Calculated properties

Cu5In (C2/m) (+3% (001) biaxial strain) was studied in r²SCAN (remark: without LO-TO splitting), where its highest Γ-point phonon frequency equals 234 cm-1.